Computed values

r2SCAN+rVV10 predicts that Tm-doped monoclinic HfO2 (P21/c) with Tm on 6.25% of cation sites and charge-compensating vacancies on 1.56% of O sites (cell and ions relaxed to zero stress, single Hf30Tm2O63 SQS cell) has a mean Z* of Tm of 3.83 e, a mean Z* of Hf of 5.11 e and a mean Z* of O of -2.55 e.